First-principles data

Q: What does r²SCAN, for the best-conducting or the mean polarisation give for trigonal NbTeSe (space group P3m1) (remark: above a zero of ε1 at 0.70 eV that is too damped to count)?
A: The lowest plasmon energy for the most conductive or the average polarisation is 19.19 eV.

Q: What does r²SCAN, for the best-conducting or the mean polarisation give for orthorhombic SnLi (space group Pmma) (remark: above a zero of ε1 at 3.61 eV that is too damped to count)?
A: The lowest plasmon energy for the most conductive or the average polarisation is 13.53 eV.

Task: estimate the PBEsol, for the best-conducting or the mean polarisation result for cubic AuSr (space group Pm-3m) (wavelength: 633, thickness: 10) (remark: above a zero of ε1 at 2.32 eV that is too damped to count).
Answer: lowest plasmon energy for the most conductive or the average polarisation 6.35 eV

Task: estimate the r²SCAN+rVV10, for the best-conducting or the mean polarisation result for monoclinic SnAc<sub>2</sub>Te<sub>4</sub>Se<sub>3</sub> (space group P2<sub>1</sub>/m) (wavelength: 633, thickness: 10) (remark: above a zero of ε1 at 2.88 eV that is too damped to count).
Answer: lowest plasmon energy for the most conductive or the average polarisation 13.90 eV

Task: estimate the r²SCAN+rVV10, for the best-conducting or the mean polarisation result for Na3Cu4Se4 (space group C2/m).
Answer: lowest plasmon energy for the most conductive or the average polarisation 1.61 eV

Q: What does PBEsol, for the best-conducting or the mean polarisation give for cubic Rh<sub>7</sub>Lu (space group Fm-3m) (wavelength: 633, thickness: 10)?
A: The lowest plasmon energy for the most conductive or the average polarisation is 10.23 eV.

Q: What does r²SCAN, for the best-conducting or the mean polarisation give for orthorhombic AlAuMg (space group Pnma)?
A: The lowest plasmon energy for the most conductive or the average polarisation is 8.84 eV.

Q: What does r²SCAN, for the best-conducting or the mean polarisation give for Sc2TiN3 (space group I4/mmm)?
A: The lowest plasmon energy for the most conductive or the average polarisation is 1.58 eV.

Task: estimate the r²SCAN, for the best-conducting or the mean polarisation result for rhombohedral MoSe<sub>2</sub>S<sub>2</sub> (space group R-3) (remark: above a zero of ε1 at 0.62 eV that is too damped to count).
Answer: lowest plasmon energy for the most conductive or the average polarisation 7.06 eV

Task: estimate the r²SCAN, for the best-conducting or the mean polarisation result for orthorhombic Pt<sub>2</sub>Mo (space group Immm).
Answer: lowest plasmon energy for the most conductive or the average polarisation 12.70 eV

Task: estimate the r²SCAN, for the best-conducting or the mean polarisation result for orthorhombic PtNbSi (space group Pnma).
Answer: lowest plasmon energy for the most conductive or the average polarisation 21.65 eV

Q: What does r²SCAN, for the best-conducting or the mean polarisation give for β-AgMgSb?
A: The lowest plasmon energy for the most conductive or the average polarisation is 13.01 eV.

Q: What does r²SCAN, for the best-conducting or the mean polarisation give for hexagonal InCuMg (space group P-62m)?
A: The lowest plasmon energy for the most conductive or the average polarisation is 12.11 eV.

Task: estimate the PBEsol, for the best-conducting or the mean polarisation result for tetragonal In<sub>4</sub>Sr (space group I4/mmm) (wavelength: 633, thickness: 10).
Answer: lowest plasmon energy for the most conductive or the average polarisation 10.58 eV

Q: What does PBEsol, for the best-conducting or the mean polarisation give for cubic InTh<sub>3</sub>C (space group Pm-3m) (wavelength: 450, thickness: 10)?
A: The lowest plasmon energy for the most conductive or the average polarisation is 8.53 eV.

Task: estimate the r²SCAN+rVV10, for the best-conducting or the mean polarisation result for CrB-type ScSi (space group Cmcm).
Answer: lowest plasmon energy for the most conductive or the average polarisation 16.38 eV

Q: What does r²SCAN, for the best-conducting or the mean polarisation give for Ti2CdC (space group P63/mmc) (remark: above a zero of ε1 at 1.41 eV that is too damped to count)?
A: The lowest plasmon energy for the most conductive or the average polarisation is 12.45 eV.

Task: estimate the r²SCAN, for the best-conducting or the mean polarisation result for tetragonal Ga<sub>2</sub>In<sub>2</sub>Ba (space group I4/mmm) (wavelength: 633, thickness: 10).
Answer: lowest plasmon energy for the most conductive or the average polarisation 11.37 eV

Q: What does r²SCAN, for the best-conducting or the mean polarisation give for cubic ReO<sub>3</sub> (space group Pm-3m) (wavelength: 633, thickness: 10)?
A: The lowest plasmon energy for the most conductive or the average polarisation is 2.32 eV.

Task: estimate the r²SCAN, for the best-conducting or the mean polarisation result for monoclinic Sc<sub>4</sub>Se<sub>4</sub>S (space group C2/m) (remark: above a zero of ε1 at 1.51 eV that is too damped to count).
Answer: lowest plasmon energy for the most conductive or the average polarisation 10.56 eV

Task: estimate the r²SCAN, for the best-conducting or the mean polarisation result for CsCl-type SnSb (space group Pm-3m).
Answer: lowest plasmon energy for the most conductive or the average polarisation 14.84 eV

Task: estimate the r²SCAN, for the best-conducting or the mean polarisation result for cubic AuNaSb (space group F-43m) (remark: above a zero of ε1 at 2.28 eV that is too damped to count).
Answer: lowest plasmon energy for the most conductive or the average polarisation 11.64 eV

Q: What does r²SCAN, for the best-conducting or the mean polarisation give for BiGeTe (space group P4/nmm) (wavelength: 250, thickness: 10) (remark: above a zero of ε1 at 0.62 eV that is too damped to count)?
A: The lowest plasmon energy for the most conductive or the average polarisation is 16.07 eV.

Q: What does r²SCAN, for the best-conducting or the mean polarisation give for hexagonal Sr<sub>2</sub>LiGe<sub>3</sub> (space group P6/mmm) (remark: above a zero of ε1 at 1.26 eV that is too damped to count)?
A: The lowest plasmon energy for the most conductive or the average polarisation is 12.23 eV.